Computed values

r2SCAN+rVV10 gives monoclinic (P21/c) Hf0.5Zr0.5O2 with Ga on 12.5% of the cation sites and compensating vacancies on 3.12% of the O sites (clamped to the polar phase's (111) plane at 0% biaxial strain, in its own lowest orientation, one quasi-random Hf14Zr14Ga4O62 cell) (remark: the monoclinic phase is strongly distorted) a mean biaxial stress (tension positive) of 4.3 GPa.
r2SCAN+rVV10 gives Sc-substituted m-phase HfO2 (P21/c) with a Sc cation fraction of 6.25% and a compensating O-vacancy fraction of 1.56% (epitaxially strained to the (111) plane of the polar phase at +1% biaxial strain, in its own lowest-energy orientation, single Hf30Sc2O63 SQS) a mean biaxial stress (tension positive) of -5.9 GPa.